DFT results

Calculations on SbTe4 in P4/mcc (-1.5% biaxial strain in the (001) plane) with GGA-PBE (remark: doubtful) yield a near-Fermi-level density of states (DOS, window half-width ≈ 0.2 eV) of 0.300 states/eV per atom and a strain energy per atom of 3.827 meV/atom.

Calculations on AlB2-type NbB2 in P6/mmm (+2% uniaxial strain along [0001]) with DFT-LDA yield a near-Fermi-level density of states (DOS, window half-width ≈ 0.2 eV) of 0.350 states/eV per atom, a mean Fermi speed of 8.196 10⁵ m/s, a strain energy per atom of 4.070 meV/atom and a σ (uniaxial, tension positive) of 6.992 GPa.

With AM05, we obtain for Nb$_2$W$_3$ in Fmmm a near-Fermi-level density of states (DOS, window half-width ≈ 0.2 eV) of 0.501 states/eV per atom.

With GGA-PBEsol, we obtain for PtTe$_4$V in P2/m (pressurized to 2 GPa) a near-Fermi-level density of states (DOS, window half-width ≈ 0.2 eV) of 0.584 states/eV per atom, a spin polarisation in the vicinity of the Fermi level of 45.34 % and a maximum site-projected spin moment of 1.476 μ_B.

With PBEsol+U, we obtain for VNbO4 in Cmmm (remark: doubtful: the cell isn't fully relaxed) a near-Fermi-level density of states (DOS, window half-width ≈ 0.2 eV) of 0.386 states/eV per atom, a spin polarisation in the vicinity of the Fermi level of 97.35 % and a maximum site-projected spin moment of 1.870 μ_B.

Calculations on 1T-NbTe2 in P-3m1 (+1.5% biaxial strain in the (0001) plane) with DFT-LDA yield a near-Fermi-level density of states (DOS, window half-width ≈ 0.2 eV) of 0.665 states/eV per atom and a mean Fermi speed of 4.405 10⁵ m/s.

Calculations on CdGa$_2$NaPd in P4/nmm with rSCAN (remark: doubtful) yield a near-Fermi-level density of states (DOS, window half-width ≈ 0.2 eV) of 0.306 states/eV per atom.

With GGA-PBEsol, we obtain for B2 RhAl in Pm-3m a near-Fermi-level density of states (DOS, window half-width ≈ 0.2 eV) of 0.269 states/eV per atom, a mean Fermi speed of 5.669 10⁵ m/s, an intraband plasma frequency ω$_p$ (isotropic average) of 4.917 eV and an orientationally averaged ρλ figure of merit of 16.98 10⁻¹⁶ Ω m².

Calculations on a freestanding sheet of SSeTi (-1.2% in-plane biaxial strain) with DFT-LDA yield a near-Fermi-level density of states (DOS, window half-width ≈ 0.2 eV) of 0.309 states/eV per atom, a strain energy per atom of 2.796 meV/atom and an average in-plane stress σ$_{2D}$ (+ tensile, − compressive) of -1.072 N/m.

With PBE+D3(BJ), we obtain for Ag$_7$In$_3$ in P3m1 a near-Fermi-level density of states (DOS, window half-width ≈ 0.2 eV) of 0.347 states/eV per atom.

Calculations on hexagonal dicobalt germanide in P6$_3$/mmc with GGA-PBE yield a near-Fermi-level density of states (DOS, window half-width ≈ 0.2 eV) of 1.109 states/eV per atom.

With optB88-vdW, we obtain for AuCu3-type Sn$_3$Y in Pm$\bar{3}$m (remark: doubtful) a near-Fermi-level density of states (DOS, window half-width ≈ 0.2 eV) of 0.516 states/eV per atom.

With GGA-PBEsol, we obtain for Bi$_3$Cu$_3$Sn$_2$ in Pmm2 a near-Fermi-level density of states (DOS, window half-width ≈ 0.2 eV) of 0.400 states/eV per atom.

With AM05, we obtain for AgLa in Pm$\bar{3}$m (in the unit cell of LaHg) a near-Fermi-level density of states (DOS, window half-width ≈ 0.2 eV) of 1.092 states/eV per atom and a mean Fermi speed of 4.265 10⁵ m/s.

Calculations on Al$_2$NiRu in P4/mmm (shear strain of +3% between the [100] and [001] directions) with WC yield a near-Fermi-level density of states (DOS, window half-width ≈ 0.2 eV) of 0.351 states/eV per atom and a mean Fermi speed of 5.274 10⁵ m/s.

With LDA (VWN), we obtain for a freestanding sheet of Ga$_2$SeTe$_2$ a near-Fermi-level density of states (DOS, window half-width ≈ 0.2 eV) of 0.406 states/eV per atom.